NbRb2Cl6 [I4/mmm, #139]
functional: r²SCAN+rVV10 shifted to the HSE06 gap
refractive index in the long-wavelength limit: 1.84
ε_∞: 3.37
refractive index at a wavelength of 589 nm: 1.88
optical anisotropy Δn in the long-wavelength limit: 0.053
birefringence at 589 nm: 0.061
E_onset (direct absorption, α = 1/μm): 1.81 eV

PdBi14Br16 [P-1, #2]
functional: r²SCAN+rVV10 shifted to the HSE06 gap
theoretical E_onset − E_g: 0.12 eV
E_onset (direct absorption, α = 10/μm): 2.10 eV
absorption coefficient at 589 nm from direct transitions: 10 per μm
maximum theoretical PV efficiency for a 0.5-micrometer-thick absorber (direct absorption only): 27.9 %

IrGaBa2O6 [Fm-3m, #225]
functional: HSE06
theoretical E_g^dir: 1.17 eV

Ta2Ru5SnB2 [P4/mbm]
functional: r2SCAN
plasma energy: 2.97 eV
root-mean-square Fermi velocity: 3.91 ×10⁵ m/s
interconnect figure of merit ρλ: 23.7 ×10⁻¹⁶ Ω m²
lowest free-carrier plasma energy: 1.43 eV
maximum plasma frequency: 4.73 eV
ρ_0λ along the best axis: 10.1 ×10⁻¹⁶ Ω m²

CrCoO3 [R-3, #148]
functional: HSE06
theoretical E_g^dir: 3.84 eV

TaPr3O7 [Cmcm, #63]
functional: r2SCAN
bulk/shear modulus ratio: 1.74
speed of longitudinal sound waves: 5.74 km/s
transverse speed of sound: 3.28 km/s
mean sound velocity v_m: 3.64 km/s
Debye temperature (Θ_D): 443 K
lower limit of lattice thermal conductivity: 1.1 W/m-K

Rb3Ca2PuO6 [C2/m]
functional: r²SCAN shifted to the HSE06 gap
refractive index in the long-wavelength limit: 1.83
ε_∞: 3.34
refractive index at a wavelength of 589 nm: 1.86
optical anisotropy Δn in the long-wavelength limit: 0.052
birefringence at 589 nm: 0.057
Abbe value: 36

CoSr2N2 [I4/mmm, #139]
functional: r2SCAN
effective mass of conduction electrons within the a–b plane: 4.1 m₀
effective electron mass in the c direction: 34 m₀

RuCoScSi [F-43m, #216]
functional: r2SCAN
minimum cobalt–silicon bond distance d_min: 2.57 Å
minimum scandium–cobalt bond distance d_min: 2.57 Å
minimum scandium–ruthenium bond distance d_min: 2.57 Å

VCrMg30O32 [P4/mmm, #123]
functional: r²SCAN+U
minimum magnesium–oxygen bond distance d_min: 1.99 Å
minimum chromium–oxygen bond distance d_min: 2.10 Å
minimum vanadium–oxygen bond distance d_min: 2.14 Å

Fe4Rh [C2/m]
functional: r2SCAN
heat of formation: -0.1 eV per atom

BaAs2Te4 [Fdd2, #43]
functional: r²SCAN+rVV10
electron effective mass along a: 0.31 m₀
effective electron mass in the c direction: 0.42 m₀
effective electron mass in the b direction: 1.1 m₀